Simulation summary

crystal, system, theory, remark, result
gas-phase reaction Ti(NMe2)4 + H2 → TiH(NMe2)3 + HNMe2, -, CCSD(T)//PBE0-D3(BJ), not checked against measurements, "ΔH‡ (298 K), one step, relative to separated reactants 108.3 kJ/mol"
the gas-phase reaction AlCl2(NMe2) → AlHCl2 + MeN=CH2, -, PBE0-D3(BJ), not checked against measurements; the saddle lies below the separated products, "enthalpy of activation at 298 K (one step) 158.8 kJ/mol; STS − S_reactants at 298 K and 1 bar, single step 4 J/(mol K)"
gas-phase reaction W(NtBu)2(NMe2)2 + SiH4 → W(NtBu)2H(NMe2) + SiH3(NMe2), -, r²SCAN-D4//PBE0-D3(BJ), not checked against measurements; a lower saddle may have been missed, "ΔH‡ (298 K), one step, relative to separated reactants 46.0 kJ/mol"
the gas-phase reaction WOF4 + H2 → W(O)HF3 + HF, -, r²SCAN-D4//PBE0-D3(BJ), not checked against measurements, "ΔH‡ (298 K), one step, relative to separated reactants 157.1 kJ/mol"
the gas-phase reaction Si(NMe2)3(NEtMe) → Si(NHMe)(NMe2)3 + C2H4, -, r²SCAN-D4//PBE0-D3(BJ), not checked against measurements, enthalpy of activation at 298 K (one step) 274.3 kJ/mol
gas-phase CH₃OH activation by Ru(C₆H₆) through oxidative addition to yield RuH(C₆H₆)(CH₃O), -, PW6B95-D3(BJ)//ωB97X-D3(BJ) (ωB97X-V for some structures), the same calculation in ωB97M-V missed its lab check on activation energies, enthalpic barrier at 298 K from infinitely separated reactants along the singlet reaction path 0.0 kJ/mol
the gas-phase reaction Si(CH3)3(OH) → Si(CH3)2(O) + CH4, -, ωB97M-V//PBE0-D3(BJ), this method missed its lab check on main-group barriers, activation enthalpy at 298 K (one step) 261.5 kJ/mol
exchange reaction TiCl₄(g) + SiH(CH₃)₃(g) → TiHCl₃(g) + SiCl(CH₃)₃(g), -, PBE0-D3(BJ)//ωB97X-D3(BJ), not checked against measurements, enthalpic barrier at 298 K from infinitely separated reactants along the singlet reaction path 88.6 kJ/mol
the gas-phase silylation Ta(CH3)3Cl2 + Si2H6 → Ta(SiH3)(CH3)3Cl + SiH3Cl, -, r²SCAN-D4//ωB97X-D3(BJ), not checked against measurements, enthalpic barrier at 298 K from infinitely separated reactants along the singlet reaction path 177.1 kJ/mol
gas-phase reaction Ca(dmap)2 + H2O → Ca(OH)(dmap) + Hdmap, dmap: 1-dimethylamino-2-propoxo, r²SCAN-D4//PBE0-D3(BJ), not checked against measurements; the saddle lies below the separated products; the reactants first form a complex; the barrier from the reactants' complex may be much higher, "ΔH‡ (298 K), one step, relative to separated reactants -103.2 kJ/mol"
the gas-phase reaction AlMe2Cl + H2O → AlMeCl(OH) + CH4, -, r²SCAN-D4//PBE0-D3(BJ), not checked against measurements; the reactants first form a complex; the barrier from the reactants' complex may be much higher, "ΔH‡ (298 K), one step, relative to separated reactants -32.6 kJ/mol"
gas-phase reaction Ti(NHEt)(NMe2)3 → Ti(NH2)(NMe2)3 + C2H4, -, CCSD(T)//PBE0-D3(BJ), not checked against measurements, enthalpy of activation at 298 K (one step) 270.5 kJ/mol
gas-phase reaction TiH(NEt2)3 → Ti(NEt2)2 + HNEt2, -, ωB97M(2)//PBE0-D3(BJ), not checked against measurements; the saddle lies below the separated products; the program warned about an electronic state; the products need a change of spin, enthalpy of activation at 298 K (one step) 210.5 kJ/mol
gas-phase reaction NbF5 + H2O → NbF4(OH) + HF, -, CCSD(T)//PBE0-D3(BJ), not checked against measurements; the saddle lies below the separated products; the barrier from the reactants' complex may be much higher, "ΔH‡ (298 K), one step, relative to separated reactants 6.6 kJ/mol"
gas-phase reaction Al(CH3CH(CH2)CH3)2(CH2CHCH2) → Al(CH3CH(CH2)CH3)(CH2CHCH2)(CH3) + CH3CHCH2, -, RPBE//PBE0-D3(BJ), "the same calculation in ωB97M-V missed its lab check on main-group barriers; a bond opens before this saddle, over an unknown barrier", activation enthalpy at 298 K (one step) 133.0 kJ/mol
the gas-phase reaction AlH2(OEt) → AlH3 + MeCHO, -, PBE0-D3(BJ), not checked against measurements; the saddle lies below the separated products, "enthalpy of activation at 298 K (one step) 144.0 kJ/mol; STS − S_reactants at 298 K and 1 bar, single step -6 J/(mol K)"
gas-phase reaction Al(CH3CH(CH3)O)(CH3)2 → AlH(CH3)2 + CH3C(CH3)O, -, CCSD(T)//PBE0-D3(BJ), the same calculation in ωB97M-V missed its lab check on main-group barriers; the saddle lies below the separated products, activation enthalpy at 298 K (one step) 141.9 kJ/mol
the gas-phase reaction SnH3(nPr) → SnH2 + C3H8, -, CCSD(T)//PBE0-D3(BJ), not checked against measurements, enthalpy of activation at 298 K (one step) 213.8 kJ/mol
the gas-phase ligand exchange SiH3N(CH3)2 + SiCl4 → SiH2ClN(CH3)2 + SiHCl3, -, PBE0-D3(BJ)//ωB97X-D3(BJ), not checked against measurements, enthalpic barrier at 298 K from infinitely separated reactants along the singlet reaction path 122.7 kJ/mol
the gas-phase reaction SeEt2 → SeHEt + C2H4, -, PBE0-D3(BJ), not checked against measurements, "enthalpy of activation at 298 K (one step) 246.2 kJ/mol; STS − S_reactants at 298 K and 1 bar, single step 12 J/(mol K)"
gas-phase reaction Mo((CH3)3CN)2(N(CH3)2)2 → Mo((CH3)3CN)2(CH3NCH2) + HN(CH3)2, -, PBE0-D3(BJ), the same calculation in ωB97M-V missed its lab check on main-group barriers; the saddle lies below the separated products, "activation enthalpy at 298 K (one step) 156.2 kJ/mol; transition-state entropy relative to reactants at 298 K and 1 bar, one step -20 J/(mol K)"
gas-phase reaction Te(OtBu)2 + H2O → Te(OH)(OtBu) + tBuOH, -, CCSD(T)//ωB97M-V, not checked against measurements; the barrier from the reactants' complex may be much higher, "ΔH‡ (298 K), one step, relative to separated reactants 64.0 kJ/mol"
gas-phase NH₃ activation by Ru(C₆H₆) through oxidative addition to yield RuH(C₆H₆)(NH₂), -, ωB97M-V//ωB97X-D3(BJ) (ωB97X-V for some structures), this method missed its lab check on activation energies, enthalpic barrier at 298 K from infinitely separated reactants along the singlet reaction path 30.9 kJ/mol
gas-phase reaction Ga(vinyl)Cl2 → GaHCl2 + C2H2, -, PBE0-D3(BJ), not checked against measurements, "enthalpy of activation at 298 K (one step) 253.4 kJ/mol; STS − S_reactants at 298 K and 1 bar, single step -6 J/(mol K)"